Relaxed structures from a DFT study of interstitial Cl at the perfect screw dislocation in Si (Fd-3m)

They can include metastable forms and reference structures, such as a clean host or a free molecule. Learned potentials proposed many of the starting structures, and made any amorphous part.

The defect in the dipole's cell (ClSi576), relaxed in r2SCAN:
577
Lattice="20.3435 -18.8596 1.9249 19.8426 18.8596 -1.9245 0 0 15.3992" pbc="T T T"
Si 28.891 9.815 -0.953
Si 13.285 8.969 -0.697
Si 26.659 9.067 -0.735
Si 13.279 6.612 -0.63
Si 15.507 9.769 -0.554
Si 24.414 13.011 -0.577
Si 17.764 5.874 -0.463
Si 24.441 5.92 -0.533
Si 19.982 6.682 -0.453
Si 19.976 9.038 -0.495
Si 22.197 9.844 -0.537
Si 15.509 12.126 -0.522
Si 22.193 12.202 -0.486
Si 17.727 12.932 -0.446
Si 17.789 3.521 -0.324
Si 17.708 15.286 -0.314
Si 19.918 16.104 -0.293
Si 13.566 -0.453 0.046
Si 15.73 0.362 -0.033
Si 32.504 0.359 -0.019
Si 39.057 0.387 0.004
Si 19.847 18.455 -0.047
Si 5.595 0.443 0.081
Si 24.638 -3.508 0.39
Si 13.501 -2.811 0.359
Si 5.484 2.786 0.359
Si 34.54 3.485 0.407
Si 26.858 -2.702 0.544
Si 11.316 -3.701 0.645
Si 28.734 0.579 0.61
Si 32.319 2.683 0.56
Si 7.716 3.508 0.608
Si 11.305 -6.02 0.72
Si 7.709 5.883 0.702
Si 29.146 -6.674 0.839
Si 30.013 6.674 0.857
Si 30.02 9.033 0.926
Si 9.054 -6.686 1.045
Si 9.925 6.648 1.049
Si 9.928 9.011 0.968
Si 31.373 -5.943 1.2
Si 27.76 6.013 1.177
Si 12.167 9.743 1.195
Si 25.545 9.853 1.234
Si 31.387 -3.582 1.313
Si 12.202 2.679 1.348
Si 27.74 3.694 1.277
Si 14.411 5.842 1.34
Si 25.545 12.216 1.298
Si 6.765 -2.663 1.377
Si 16.633 6.642 1.436
Si 23.322 6.707 1.4
Si 16.63 8.998 1.386
Si 23.319 9.064 1.37
Si 18.85 9.803 1.429
Si 14.393 12.899 1.396
Si 4.547 -3.486 1.498
Si 33.609 -2.814 1.541
Si 25.558 2.791 1.538
Si 14.424 3.485 1.488
Si 21.103 5.903 1.479
Si 18.845 12.158 1.472
Si 21.061 12.967 1.462
Si 10.283 -0.549 1.603
Si 18.911 2.735 1.634
Si 21.122 3.547 1.61
Si 21.036 15.32 1.603
Si 25.485 0.43 1.845
Si 33.561 -0.473 1.885
Si 16.775 -0.432 1.948
Si 23.322 -0.386 1.917
Si 2.195 0.417 1.905
Si 12.402 0.355 1.881
Si 18.98 0.384 1.893
Si 35.757 0.364 1.938
Si 6.676 -0.339 2.027
Si 19.156 -16.122 2.184
Si 21.368 -15.305 2.203
Si 21.272 -3.542 2.205
Si 16.828 -2.784 2.182
Si 23.481 -2.727 2.25
Si 21.346 -12.951 2.334
Si 19.086 -6.701 2.337
Si 21.304 -5.896 2.346
Si 14.617 -3.588 2.289
Si 35.669 2.708 2.28
Si 4.359 3.575 2.285
Si 16.885 -12.215 2.38
Si 23.564 -12.148 2.408
Si 16.875 -9.858 2.427
Si 23.564 -9.79 2.438
Si 19.096 -9.056 2.381
Si 14.63 -5.943 2.42
Si 14.662 -13.015 2.475
Si 25.788 -6.629 2.51
Si 10.153 -2.771 2.513
Si 12.412 -9.088 2.627
Si 25.784 -8.985 2.574
Si 12.415 -6.74 2.632
Si 28.041 -3.494 2.579
Si 31.149 3.507 2.596
Si 28.026 -5.864 2.7
Si 8.813 2.866 2.655
Si 31.15 5.868 2.714
Si 8.709 0.561 2.932
Si 28.892 9.835 2.904
Si 7.935 -5.865 3.035
Si 28.736 0.624 3.018
Si 11.06 5.845 3.042
Si 32.524 -6.771 3.117
Si 28.894 2.934 3.144
Si 26.657 9.09 3.142
Si 7.946 -3.496 3.155
Si 30.25 -2.773 3.219
Si 11.061 3.48 3.183
Si 13.288 6.621 3.229
Si 26.649 6.739 3.153
Si 13.288 8.978 3.163
Si 24.432 5.938 3.326
Si 15.512 9.77 3.298
Si 22.193 9.838 3.311
Si 15.513 12.125 3.329
Si 24.41 13 3.263
Si 17.757 5.868 3.385
Si 19.976 6.676 3.394
Si 19.973 9.032 3.354
Si 22.19 12.195 3.361
Si 17.729 12.933 3.407
Si 34.732 -3.606 3.456
Si 3.4 -2.717 3.48
Si 15.562 2.699 3.473
Si 17.778 3.512 3.523
Si 24.439 3.583 3.453
Si 17.71 15.288 3.54
Si 36.941 -2.791 3.556
Si 22.231 2.77 3.559
Si 19.918 16.105 3.563
Si 3.243 -0.378 3.819
Si 20.078 -0.405 3.849
Si 36.906 -0.438 3.807
Si 26.702 -0.344 3.756
Si 15.603 0.357 3.826
Si 22.259 0.419 3.818
Si 39.103 0.385 3.846
Si 19.853 18.454 3.835
Si 13.378 -0.458 3.929
Si 5.407 0.437 3.897
Si 32.512 0.367 3.875
Si 22.492 -16.093 4.103
Si 18.04 -15.341 4.147
Si 17.944 -3.571 4.123
Si 20.153 -2.756 4.098
Si 24.627 -3.493 4.235
Si 13.489 -2.802 4.208
Si 30.398 -0.555 4.153
Si 5.471 2.795 4.21
Si 18.009 -12.985 4.283
Si 24.685 -12.932 4.335
Si 20.228 -12.179 4.27
Si 20.219 -9.822 4.309
Si 22.441 -9.019 4.349
Si 15.752 -6.725 4.334
Si 22.433 -6.661 4.296
Si 17.97 -5.925 4.255
Si 34.529 3.494 4.261
Si 13.54 -12.233 4.445
Si 15.757 -9.08 4.368
Si 24.655 -5.854 4.39
Si 26.846 -2.673 4.357
Si 32.309 2.688 4.41
Si 26.909 -12.152 4.505
Si 13.538 -9.881 4.507
Si 26.91 -9.797 4.515
Si 11.257 -3.523 4.459
Si 7.656 3.683 4.494
Si 11.266 -5.898 4.556
Si 7.669 6.002 4.567
Si 29.15 -6.691 4.685
Si 30.014 6.67 4.702
Si 29.14 -9.05 4.761
Si 9.932 9.019 4.816
Si 30.018 9.03 4.772
Si 9.05 -6.663 4.904
Si 9.922 6.662 4.893
Si 31.402 -6.028 5.012
Si 27.783 5.945 5.042
Si 31.422 -3.705 5.08
Si 27.771 3.593 5.137
Si 12.166 9.757 5.058
Si 25.528 9.88 5.09
Si 6.774 -2.695 5.197
Si 12.213 2.649 5.228
Si 14.41 5.83 5.196
Si 16.632 8.995 5.239
Si 23.312 9.07 5.224
Si 25.531 12.232 5.155
Si 14.394 12.901 5.246
Si 4.553 -3.503 5.337
Si 14.433 3.468 5.348
Si 21.094 5.908 5.331
Si 16.634 6.637 5.29
Si 23.31 6.714 5.256
Si 18.854 9.802 5.281
Si 18.85 12.158 5.323
Si 21.069 12.969 5.313
Si 33.607 -2.819 5.377
Si 25.558 2.8 5.38
Si 8.689 0.533 5.453
Si 18.901 2.737 5.483
Si 21.111 3.554 5.462
Si 21.046 15.325 5.452
Si 33.669 -0.461 5.702
Si 6.57 -0.371 5.733
Si 18.958 0.386 5.728
Si 25.596 0.45 5.652
Si 16.771 -0.434 5.756
Si 23.398 -0.376 5.753
Si 2.21 0.415 5.808
Si 35.834 0.361 5.774
Si 12.3 0.324 5.877
Si 19.17 -16.125 6.033
Si 16.822 -2.784 6.025
Si 21.38 -15.314 6.052
Si 14.612 -3.592 6.135
Si 21.276 -3.535 6.056
Si 23.487 -2.718 6.101
Si 35.679 2.702 6.116
Si 4.359 3.574 6.142
Si 21.353 -12.958 6.183
Si 16.884 -12.209 6.231
Si 19.097 -9.051 6.234
Si 19.088 -6.696 6.191
Si 21.306 -5.89 6.197
Si 14.663 -13.009 6.332
Si 23.572 -12.156 6.258
Si 16.876 -9.853 6.279
Si 23.563 -9.801 6.287
Si 14.63 -5.945 6.262
Si 12.407 -9.081 6.45
Si 25.79 -9.021 6.417
Si 12.407 -6.725 6.435
Si 25.782 -6.659 6.351
Si 28.005 -3.517 6.387
Si 8.82 2.755 6.362
Si 31.126 3.494 6.44
Si 28.009 -5.882 6.537
Si 10.163 -2.88 6.506
Si 30.373 -0.594 6.641
Si 31.136 5.862 6.563
Si 10.266 -0.574 6.782
Si 28.889 9.825 6.751
Si 7.918 -5.859 6.895
Si 30.251 -2.901 6.913
Si 11.043 5.845 6.885
Si 32.521 -6.755 6.982
Si 7.915 -3.494 7.034
Si 28.894 2.818 7.033
Si 11.029 3.477 7.006
Si 26.64 6.754 6.972
Si 13.285 8.969 7.012
Si 26.651 9.096 6.975
Si 13.279 6.612 7.076
Si 15.508 9.768 7.148
Si 24.415 13.009 7.128
Si 17.764 5.875 7.241
Si 24.431 5.938 7.171
Si 19.976 9.038 7.209
Si 22.197 9.845 7.167
Si 15.509 12.125 7.179
Si 22.193 12.202 7.218
Si 34.73 -3.606 7.292
Si 3.419 -2.72 7.325
Si 15.58 2.705 7.335
Si 24.438 3.584 7.3
Si 19.982 6.682 7.252
Si 17.727 12.93 7.256
Si 36.936 -2.79 7.407
Si 22.229 2.77 7.404
Si 17.791 3.521 7.382
Si 17.708 15.285 7.387
Si 19.918 16.103 7.409
Si 26.599 -0.385 7.647
Si 32.397 0.322 7.568
Si 22.261 0.417 7.639
Si 13.568 -0.451 7.75
Si 3.374 -0.377 7.686
Si 20.062 -0.403 7.687
Si 36.898 -0.44 7.673
Si 15.733 0.364 7.673
Si 39.08 0.386 7.706
Si 19.848 18.454 7.663
Si 5.597 0.442 7.783
Si 28.702 0.572 7.776
Si 20.148 -2.754 7.947
Si 22.491 -16.092 7.965
Si 18.045 -15.338 7.99
Si 17.938 -3.565 7.971
Si 18.013 -12.985 8.129
Si 20.231 -12.18 8.115
Si 22.431 -6.667 8.144
Si 17.963 -5.921 8.106
Si 24.625 -3.512 8.079
Si 13.503 -2.809 8.06
Si 5.485 2.786 8.061
Si 34.524 3.473 8.092
Si 24.688 -12.931 8.195
Si 20.22 -9.825 8.156
Si 15.751 -9.079 8.219
Si 22.441 -9.023 8.196
Si 15.744 -6.723 8.185
Si 24.653 -5.869 8.232
Si 26.841 -2.702 8.2
Si 32.304 2.647 8.217
Si 13.525 -12.223 8.294
Si 11.318 -3.697 8.346
Si 7.717 3.509 8.309
Si 26.904 -12.134 8.403
Si 13.523 -9.86 8.353
Si 26.907 -9.785 8.391
Si 11.306 -6.016 8.421
Si 7.71 5.884 8.402
Si 29.146 -6.687 8.525
Si 29.144 -9.047 8.611
Si 30.015 6.678 8.552
Si 30.021 9.036 8.625
Si 9.054 -6.678 8.747
Si 9.925 6.651 8.749
Si 9.926 9.015 8.668
Si 31.376 -5.957 8.857
Si 31.395 -3.603 8.903
Si 27.75 3.699 8.939
Si 27.762 6.017 8.87
Si 12.16 9.764 8.896
Si 12.202 2.68 9.05
Si 14.41 5.845 9.045
Si 25.545 9.855 8.951
Si 25.546 12.218 9.007
Si 6.766 -2.663 9.079
Si 16.633 6.644 9.139
Si 23.322 6.71 9.111
Si 16.629 9 9.089
Si 23.319 9.067 9.077
Si 18.849 9.804 9.132
Si 14.385 12.906 9.093
Si 4.548 -3.487 9.201
Si 33.604 -2.822 9.215
Si 25.566 2.802 9.22
Si 14.424 3.487 9.192
Si 21.104 5.904 9.185
Si 18.843 12.159 9.175
Si 21.06 12.967 9.165
Si 10.284 -0.548 9.304
Si 18.915 2.735 9.34
Si 21.126 3.548 9.32
Si 21.033 15.32 9.305
Si 33.537 -0.472 9.476
Si 25.488 0.441 9.508
Si 23.326 -0.383 9.611
Si 2.196 0.417 9.611
Si 12.402 0.356 9.583
Si 18.984 0.386 9.61
Si 35.741 0.362 9.594
Si 16.778 -0.432 9.658
Si 6.676 -0.339 9.73
Si 19.161 -16.122 9.885
Si 21.37 -15.305 9.904
Si 21.274 -3.541 9.904
Si 16.83 -2.784 9.886
Si 23.485 -2.725 9.945
Si 21.346 -12.951 10.035
Si 19.086 -6.701 10.037
Si 21.305 -5.895 10.045
Si 14.618 -3.588 9.991
Si 35.657 2.704 9.966
Si 4.36 3.576 9.986
Si 16.88 -12.219 10.077
Si 23.565 -12.15 10.108
Si 16.873 -9.861 10.126
Si 23.562 -9.793 10.137
Si 19.095 -9.057 10.081
Si 14.631 -5.942 10.121
Si 14.656 -13.023 10.168
Si 25.783 -6.637 10.203
Si 28.012 -3.521 10.237
Si 10.154 -2.77 10.214
Si 28.742 0.592 10.185
Si 12.413 -9.086 10.326
Si 25.782 -8.991 10.272
Si 12.416 -6.738 10.332
Si 31.156 3.49 10.252
Si 28.02 -5.883 10.385
Si 8.812 2.868 10.355
Si 31.151 5.854 10.403
Si 8.709 0.562 10.633
Si 28.894 9.828 10.607
Si 7.935 -5.864 10.739
Si 11.059 5.85 10.742
Si 32.508 -6.741 10.814
Si 30.254 -2.885 10.806
Si 28.919 2.851 10.759
Si 7.946 -3.496 10.857
Si 11.06 3.484 10.884
Si 13.284 6.633 10.929
Si 26.668 6.707 10.866
Si 13.28 8.995 10.864
Si 26.666 9.068 10.851
Si 24.443 5.929 11.029
Si 15.507 9.778 10.998
Si 22.193 9.838 11.015
Si 15.504 12.133 11.029
Si 24.41 13.002 10.968
Si 34.722 -3.599 11.142
Si 30.491 -0.582 11.113
Si 17.757 5.868 11.087
Si 19.977 6.676 11.098
Si 19.972 9.032 11.056
Si 22.19 12.195 11.064
Si 17.722 12.938 11.106
Si 3.398 -2.717 11.182
Si 15.563 2.698 11.174
Si 17.779 3.512 11.226
Si 24.464 3.573 11.155
Si 17.699 15.294 11.239
Si 36.93 -2.787 11.252
Si 26.791 -0.349 11.349
Si 22.252 2.765 11.263
Si 19.91 16.107 11.263
Si 3.243 -0.378 11.524
Si 36.864 -0.434 11.496
Si 15.602 0.356 11.53
Si 22.302 0.415 11.535
Si 32.555 0.382 11.499
Si 39.075 0.384 11.544
Si 19.835 18.457 11.532
Si 13.377 -0.459 11.631
Si 20.108 -0.403 11.56
Si 5.407 0.438 11.6
Si 22.493 -16.093 11.805
Si 18.032 -15.344 11.842
Si 17.951 -3.57 11.824
Si 20.163 -2.755 11.801
Si 24.641 -3.487 11.927
Si 13.489 -2.803 11.909
Si 5.471 2.797 11.911
Si 18.005 -12.987 11.981
Si 24.687 -12.93 12.036
Si 20.226 -12.179 11.969
Si 20.22 -9.822 12.008
Si 22.443 -9.017 12.048
Si 15.754 -6.726 12.033
Si 22.439 -6.658 11.994
Si 17.973 -5.924 11.956
Si 26.867 -2.669 12.032
Si 34.52 3.489 11.954
Si 13.538 -12.239 12.139
Si 15.756 -9.082 12.067
Si 24.663 -5.851 12.086
Si 32.292 2.692 12.092
Si 26.91 -12.148 12.205
Si 13.537 -9.886 12.205
Si 26.911 -9.792 12.215
Si 11.257 -3.525 12.16
Si 7.657 3.686 12.194
Si 11.266 -5.9 12.257
Si 7.669 6.005 12.267
Si 29.143 -6.679 12.384
Si 30.023 6.646 12.398
Si 29.141 -9.041 12.461
Si 9.93 9.029 12.517
Si 30.02 9.012 12.471
Si 9.051 -6.668 12.605
Si 9.921 6.669 12.593
Si 31.385 -5.979 12.714
Si 27.816 5.854 12.737
Si 31.41 -3.637 12.782
Si 27.835 3.464 12.848
Si 12.158 9.783 12.758
Si 25.533 9.871 12.789
Si 6.774 -2.694 12.898
Si 12.211 2.649 12.926
Si 14.409 5.831 12.891
Si 16.629 8.998 12.936
Si 23.316 9.064 12.924
Si 25.533 12.225 12.855
Si 14.386 12.91 12.95
Si 4.553 -3.502 13.039
Si 14.431 3.469 13.044
Si 21.099 5.904 13.03
Si 16.631 6.639 12.988
Si 23.317 6.706 12.956
Si 18.851 9.804 12.979
Si 18.847 12.161 13.02
Si 21.066 12.971 13.011
Si 33.609 -2.82 13.076
Cl 29.571 -0.011 13.099
Si 25.593 2.776 13.08
Si 21.043 15.328 13.149
Si 8.689 0.534 13.153
Si 18.908 2.735 13.182
Si 21.12 3.55 13.161
Si 25.738 0.434 13.34
Si 33.6 -0.474 13.4
Si 6.571 -0.371 13.434
Si 18.968 0.383 13.427
Si 16.778 -0.436 13.455
Si 23.495 -0.376 13.457
Si 2.197 0.416 13.506
Si 35.782 0.361 13.471
Si 12.297 0.324 13.575
Si 19.161 -16.126 13.73
Si 16.823 -2.786 13.724
Si 21.374 -15.314 13.75
Si 14.613 -3.595 13.835
Si 21.293 -3.531 13.757
Si 23.512 -2.718 13.804
Si 35.665 2.704 13.816
Si 4.356 3.575 13.841
Si 21.351 -12.958 13.882
Si 16.881 -12.212 13.93
Si 19.098 -9.051 13.933
Si 19.092 -6.694 13.89
Si 21.314 -5.887 13.897
Si 14.658 -13.013 14.029
Si 23.571 -12.154 13.958
Si 16.876 -9.854 13.978
Si 23.564 -9.798 13.987
Si 14.63 -5.949 13.962
Si 12.406 -9.09 14.149
Si 25.792 -9.015 14.118
Si 12.407 -6.732 14.134
Si 25.785 -6.652 14.053
Si 27.996 -3.501 14.105
Si 8.82 2.756 14.061
Si 28.011 -5.871 14.242
Si 10.162 -2.881 14.205
Si 31.129 3.472 14.164
Si 31.135 5.847 14.27
Si 10.264 -0.575 14.481
Si 7.918 -5.861 14.595
Si 11.042 5.846 14.583
Si 32.503 -6.717 14.693
Si 7.915 -3.497 14.733
Si 30.253 -2.946 14.69
Si 11.029 3.478 14.704
Si 26.657 6.715 14.654
Si 28.93 2.739 14.841
Si 34.72 -3.598 15.006
Si 3.416 -2.717 15.023
Si 15.579 2.704 15.029
Si 24.455 3.564 14.997
Si 36.927 -2.785 15.11
Si 30.432 -0.67 15.082
Si 22.241 2.763 15.101
Si 22.296 0.41 15.325
Si 3.371 -0.375 15.38
Si 20.085 -0.405 15.377
Si 26.685 -0.379 15.43
Si 36.864 -0.435 15.375
Si 20.155 -2.755 15.643
Si 22.487 -16.091 15.663
Si 18.037 -15.341 15.689
Si 17.942 -3.565 15.669
Si 18.009 -12.986 15.828
Si 20.228 -12.181 15.814
Si 22.435 -6.665 15.846
Si 17.964 -5.921 15.804
Si 24.688 -12.929 15.894
Si 20.221 -9.825 15.856
Si 15.75 -9.082 15.918
Si 22.442 -9.021 15.896
Si 15.744 -6.725 15.884
Si 24.657 -5.865 15.938
Si 13.524 -12.232 15.997
Si 26.904 -12.131 16.103
Si 13.522 -9.866 16.054
Si 26.908 -9.78 16.093
Si 29.144 -9.038 16.315
